Task: estimate the DFT-r2SCAN result for Ga8P3As5 (space group P2).
Answer: electron effective mass 0.08 m_0

Q: What does r2SCAN+rVV10 give for CdZnSe2 (space group P-4m2)?
A: The electron effective mass is 0.10 m_0.